Simulation summary

formula & symmetry & system & functional & remark & result \\
\hline
α-quartz silicon dioxide & P3$_2$21 & oxygen-site phosphorus (P$_{O}$), net spin 1 μB at charge 0 and 0 μB at charge -1 & r2SCAN & such values missed their lab check & PL band width W(0 K) for electron capture by the 0 state 0.61 eV; emission FWHM at 0 K for hole capture in charge state -1 0.61 eV \\
(111)-oriented germanium in which every top surface atom carries one H atom & - & etch step (*Ge)3GeH + HF(g) + H2O(g) → (*Ge)3GeF + H2(g) + H2O(g) (HF replacing H, with H2O as the proton's relay), 1.25 nm² cell & rev-vdW-DF2//r²SCAN+rVV10 & not checked against measurements & co-adsorption energy of the two reactant molecules (negative if bound) -0.64 eV; overall reaction energy (isolated reactants to isolated products) -0.42 eV; reaction energy from separated reactants to adsorbed products -0.77 eV; desorption energy E$_{des}$ of both gas-phase products 0.35 eV \\
isolated neutral H–Pt atom pair & - & lowest electronic state found, positive if the Pt end is positive & scalar-relativistic r²SCAN & - & dipole at 1.3 Å internuclear separation 1.02 D \\
polar o-phase (Pca21) Hf$_{0.5}$Zr$_{0.5}$O$_2$ (111) film with 5 layers of metal ions and vacuum on both sides & - & polar axis c, Hf and Zr in alternate planes, with 2 H2O taken up on each face per 45 Å² cell & PBEsol on r²SCAN+rVV10 geometries & the same calculation in r2SCAN+rVV10 missed its lab check; includes the effect of the field from its faces' net charge & mean H$_2$O uptake energy per molecule, relative to the adsorbate-free film (negative if downhill) -1.390 eV \\
amorphous In2O3 & - & O atom (bonded to 4 In at 2.11 to 2.36 Å), defect-free, quenched sample 1 & HSE06 on r²SCAN geometries & such values missed their lab check; a learned potential made the glass & ¹⁷O quadrupolar coupling constant C_Q 3.39 MHz \\
the reaction C2H4* → CH2CH* + H* on Si-terminated IrSi(011) (axes b < a < c) & - & - & harmonic transition-state theory on optB88-vdW//rev-vdW-DF2 & the same calculation in rev-vdW-DF2 missed its lab check on barriers & log10 of the forward rate coefficient in s⁻¹ at 200 °C 5.8; log10 of the forward rate coefficient in s⁻¹ at 300 °C 7.1; log10 of the forward rate coefficient in s⁻¹ at 400 °C 8.0; log10 of the reverse rate constant in s⁻¹ at 300 °C, per site at unit coverages 8.8; log10 of the reactive sticking coefficient at 300 °C -1.1 \\
gas-phase reaction e + OsCl → Cl⁺ + Os + 2e & - & - & CCSD(T)//ωB97X-D3(BJ) & not checked against measurements; includes a large, rough spin-orbit shift & thermochemical threshold E$_{th}$(0 K) 16.28 eV \\
sinoite (disilicon dinitride oxide) & - & oxygen-site vacancy (V$_{O}$), charge -2, atom: Si with 3 N at 1.77 to 2.10 Å and 2 Si at 2.37 to 2.41 Å, 1.2 Å from the defect & PBEsol ΔSCF on r²SCAN geometries & such values missed their lab check; the frozen core may make Si's shifts 10 to 20% too large & Si 2p core-electron binding energy shift (ΔCEBE) relative to the pristine lattice -3.12 eV \\
amorphous InZnO_x (In/Zn = 1/2) & - & Zn atom (neighbours O at 1.88, 2.00 and 2.01 Å; H at 1.65 Å; nearest metal Zn at 2.70 Å; 1.65 Å from the defect) at interstitial H (charge -1; as H on metal; nearest metals Zn at 1.6 Å, In at 1.9 Å, Zn at 2.7 Å, Zn at 2.8 Å and Zn at 2.8 Å) & LAK ΔSCF on r²SCAN geometries & not checked against measurements; a learned potential made the glass; the structure isn't a minimum in HSE06; usually not the lowest form at this charge; without the cell's charged background, about 0.2 eV higher per unit of positive charge & zinc 2p core-level binding energy minus its mean value in the film without defects 0.22 eV \\
carbon & Fd$\bar{3}$m & platinum on a lattice site (Pt$_{C}$) & r2SCAN & - & Q$_{Bader}$(Pt), q = +2 0.57 e; Q$_{Bader}$(Pt), q = +1 0.52 e; Q$_{Bader}$(Pt), q = 0 0.48 e \\
non-crystalline HfO$_2$ with 6.7 surface OH groups per square nanometer & - & reaction C2H5O* + H2 → EtOH + H* at a full inhibitor layer of ethanol (bound by EtOH + OH* → C2H5O* + H2O; 5.9 per nm²), 1.19 nm² cell, gas at 10 Pa & transition-state theory on r²SCAN+rVV10 & this method missed its lab check on layers' densities and losses; one patch of a glass that a learned potential made; the reference surface relaxed to a lower form & activation energy for reaction out of the adsorbed state from the Arrhenius equation at 250 °C 1.14 eV; log10 of the frequency factor for reaction of the adsorbed molecule in s⁻¹ at 250 °C 11.7; decadic logarithm of the rate coefficient in s⁻¹ for reaction out of the adsorbed state at 250 °C 0.7; log10 k$_r$ (reverse reaction, k$_r$ in s⁻¹) at 250 °C 12.5; Arrhenius activation energy for product desorption into the gas phase at 250 °C 0.62 eV; lg(A/s⁻¹), desorption of the gaseous product, T = 250 °C 17.3 \\
gas-phase reaction MgI → Mg + I & - & - & a collision-limit estimate on PBE0-D3(BJ) & not checked against measurements & common logarithm of an upper bound on the high-pressure-limit rate constant in s⁻¹ at 200 °C -8.0; common logarithm of an upper bound on the high-pressure-limit rate constant in s⁻¹ at 300 °C -4.2; common logarithm of an upper bound on the high-pressure-limit rate constant in s⁻¹ at 400 °C -1.5 \\